{"formula": "Hf5Fe4Pt", "sg": "P4/mmm", "xc": "DFT (r2SCAN)", "Vzz(Pt) [×10²¹ V/m²]": -12.2, "platinum electric field gradient (EFG) asymmetry parameter": 0.10}
{"formula": "ZrPt2", "sg": "I4/mmm", "xc": "DFT (r2SCAN)", "Vzz(Pt) [×10²¹ V/m²]": -24.7, "platinum electric field gradient (EFG) asymmetry parameter": 0.00}
{"formula": "Ti3PdPt2In2Al", "sg": "Amm2", "xc": "DFT (r2SCAN)", "Vzz(Pt) [×10²¹ V/m²]": 19.2, "platinum electric field gradient (EFG) asymmetry parameter": 0.36}
{"formula": "MnPtAuZn", "sg": "P4mm", "xc": "DFT (r2SCAN)", "Vzz(Au) [×10²¹ V/m²]": 6.32, "gold electric field gradient (EFG) asymmetry parameter": 0.00, "absolute value of the nuclear quadrupole coupling constant of gold [MHz]": 83.7, "highest NQR transition frequency for Au [MHz]": 41.8}
{"formula": "Ni2IrZn6", "sg": "P-3m1", "xc": "DFT (r2SCAN)", "Vzz(Ir) [×10²¹ V/m²]": -5.40, "iridium electric field gradient (EFG) asymmetry parameter": 0.00}
{"formula": "KPtSn3", "sg": "I4mm", "xc": "DFT (r2SCAN)", "Vzz(Pt) [×10²¹ V/m²]": -2.96, "platinum electric field gradient (EFG) asymmetry parameter": 0.00}
{"formula": "Ba2AgAl", "sg": "R3m", "xc": "r2SCAN+rVV10", "Vzz(Ag) [×10²¹ V/m²]": 16.3, "silver electric field gradient (EFG) asymmetry parameter": 0.00, "Vzz(Al) [×10²¹ V/m²]": 2.07, "aluminum electric field gradient (EFG) asymmetry parameter": 0.00, "absolute value of the nuclear quadrupole coupling constant of aluminum [MHz]": 7.35, "highest NQR transition frequency for Al [MHz]": 2.21}
{"formula": "ZrAuSb2", "sg": "Amm2", "xc": "DFT (r2SCAN)", "Vzz(Au) [×10²¹ V/m²]": -10.7, "gold electric field gradient (EFG) asymmetry parameter": 0.72}
{"formula": "KHgPd2F8", "sg": "P-1", "xc": "DFT (r2SCAN)", "Vzz(Hg) [×10²¹ V/m²]": 17.3, "mercury electric field gradient (EFG) asymmetry parameter": 0.57}
{"formula": "Sr2PtGe2", "sg": "C2/m", "xc": "DFT (r2SCAN)", "Vzz(Pt) [×10²¹ V/m²]": 36.6, "platinum electric field gradient (EFG) asymmetry parameter": 0.22}
{"formula": "MgIr2B2", "sg": "I4/mmm", "xc": "DFT (r2SCAN)", "Vzz(Ir) [×10²¹ V/m²]": 34.8, "iridium electric field gradient (EFG) asymmetry parameter": 0.00}
{"formula": "Ti4Mn3Pt", "sg": "Pmmm", "xc": "DFT (r2SCAN)", "Vzz(Pt) [×10²¹ V/m²]": 24.5, "platinum electric field gradient (EFG) asymmetry parameter": 0.11}
{"formula": "Hg2BeTe3", "sg": "Cmc21", "xc": "r2SCAN+rVV10", "Vzz(Hg) [×10²¹ V/m²]": 2.08, "mercury electric field gradient (EFG) asymmetry parameter": 0.96, "absolute value of the nuclear quadrupole coupling constant of mercury [MHz]": 19.5, "highest NQR transition frequency for Hg [MHz]": 11.1}
{"formula": "Hf2Pt3Au3", "sg": "R32", "xc": "DFT (r2SCAN)", "Vzz(Hf) [×10²¹ V/m²]": 10.1, "absolute value of the nuclear quadrupole coupling constant of hafnium [MHz]": 826, "highest NQR transition frequency for Hf [MHz]": 177, "Vzz(Pt) [×10²¹ V/m²]": -23.9, "platinum electric field gradient (EFG) asymmetry parameter": 0.40}
{"formula": "Cu2IrO5", "sg": "C2/c", "xc": "DFT (r2SCAN)", "Vzz(Ir) [×10²¹ V/m²]": -16.8, "iridium electric field gradient (EFG) asymmetry parameter": 0.46}
{"formula": "K2IrTa3O12", "sg": "R-3m", "xc": "DFT (r2SCAN)", "Vzz(Ir) [×10²¹ V/m²]": -15.7, "iridium electric field gradient (EFG) asymmetry parameter": 0.00}